Computed values

ScY4S5 (space group I4/mmm, #139), neutral S-site vacancy (next to 6 Y), 50-atom supercell, elemental reference states; r2SCAN; defect formation enthalpy ΔHf: 4.4 eV
PdRbCsH4 (space group P-4n2, #118); HSE06; electron effective mass: 1.04 mₑ
Mg14CrGa (space group P-6m2), neutral Ga interstitial, 32-atom cell; HSE06 (remark: doubtful); M_tot per cell: 8.942 Bohr magnetons
Pb5S2SeTe2(010) (space group Imm2, #44), 12.4-Å-thick slab; revTPSS; ionization energy: 4.5 eV
montebrasite (LiHAlPO5), Ge substitutional on P, 1 out of 4; PBEsol; substitution energy E_sub: 5.3 eV
Mg2OS (space group Pmmn, #59), neutral Mg self-interstitial, supercell size: 32 atoms; r2SCAN; maximum displacement of a host atom from its unrelaxed position: 1.721 Å
Ni2HfGe2 (space group P4/nmm), (100) surface, 3.8 Å film; PBEsol; electronic density of states near the Fermi level (within about 0.2 eV): 0.661 states/eV per atom
zinc aluminate spinel, Ti substitutional on Zn, 1 out of 8; PBEsol+DMFT; largest screened d-shell local moment in the paramagnetic phase: 1.951 Bohr magnetons; largest unscreened (instantaneous) d-shell local moment: 2.053 Bohr magnetons
Ni3Co4FeB4 (space group Amm2, #38); HSE06; electronic density of states near the Fermi level (within about 0.4 eV): 0.254 states/eV per atom; spin polarization around the Fermi energy: -21.95 %; maximum site-projected spin moment: 3.075 Bohr magnetons
SnV2O6 (space group P-31m, #162), neutral Sn self-interstitial, 27-atom supercell, elemental reference states; PBEsol (remark: doubtful); defect formation enthalpy ΔHf: 4.9 eV
CuPdPtCo (space group P4mm, #99), Li substitutional on Cu, 1 out of 8; r²SCAN+rVV10 (remark: doubtful: it includes the strain energy of another functional's geometry); substitution energy E_sub: -0.6 eV
BaUSi2O8 (space group Cmcm), neutral O interstitial, 24-atom cell; DD-r²SCANH; computed energy of the lowest unoccupied state relative to the highest occupied state: 2.987 eV; maximum site-projected spin moment: 1.439 Bohr magnetons
Hf3Se2 (space group I4/mmm, #139), freestanding sheet, 2L; r²SCAN+D3(BJ); avg. NN distance rNN: 2.742 Å; vertical height h between the lowest and highest atoms: 14.14 Å; mean interlayer spacing ⟨d⟩: 8.403 Å
ZnPdZrMg(110) (space group F-43m, #216), 18.3-Å-thick slab; r²SCAN+SOC; electronic density of states near the Fermi level (within about 0.2 eV): 0.502 states/eV per atom
Zn6SSe2Te3 (space group Cm, #8), neutral Zn self-interstitial, supercell size: 24 atoms; HSE06; computed largest gap near EF: 0.913 eV; computed energy of the lowest unoccupied state relative to the highest occupied state: 0.913 eV
Cu5Mg (space group F-43m, #216), neutral Mg on the Cu site (6-fold site), Cu-rich limit, 48-atom supercell; r²SCAN+D4; defect formation enthalpy ΔHf: 0.4 eV
PtCoY2C (space group P4/mmm, #123), Cu substitutional on Co, 1 out of 6; r2SCAN; lattice parameter a: 4.955 Å; lattice parameter c: 3.583 Å; average nearest-neighbor distance at the 2-coordinate dopant site: 1.845 Å; per-atom volume change ΔV/V0: 0.551 %
MoW2Se2Te4 (space group P3m1, #156), neutral Te-site vacancy (site 4 of 4), supercell size: 36 atoms; HSE06; computed largest gap near EF: 0.393 eV; computed energy of the lowest unoccupied state relative to the highest occupied state: 0.393 eV
ZnCu3O4 (space group Pm-3m); SevenNet-l3i5 (machine-learned potential); compression modulus: 168 GPa
Ni2La2O5 (space group C2/c, #15); r2SCAN; enthalpy of formation: -2.5 eV/atom
Zn4SnPbTe8 (space group Amm2); LDA; electronic density of states near the Fermi level (within about 0.4 eV): 0.240 states/eV per atom
Al4NiY2Si2 (space group I4/mmm, #139), neutral Y-site vacancy, 36-atom supercell, elemental reference states; SevenNet-l3i5 (machine-learned potential); defect formation enthalpy ΔHf: 2.6 eV
Pd9MnHf2 (space group P4/mmm, #123), Nb substitutional on Hf, 1 out of 4; r2SCAN; substitution energy E_sub: 1.6 eV
Ag2AuS2(101) (space group I4/mmm, #139), 7.2-Å-thick slab; PBEsol; surface energy γ: 0.4 J/m2